trigonal Ag3FeCl6 (space group No. 163); r2SCAN+rVV10; cell volume per atom 22 Å³/atom
orthorhombic Li3PO2F4 (space group No. 40), compare: mixture; LDA against the same mixture; LDA energy relative to the mixture of competing phases 85 meV atom⁻¹
hexagonal Ta4C3N (space group No. 194); r2SCAN; ρ_calc 14.46 g/cc; energy above the convex hull of competing phases 64 meV atom⁻¹; crystal binding energy relative to isolated atoms 8.22 eV per atom; total DOS at the Fermi energy 0.26 per eV per atom
Tl3NbS4 (space group I-43m); HSEsol; magnetic moment per atom 0.0 μ_B/atom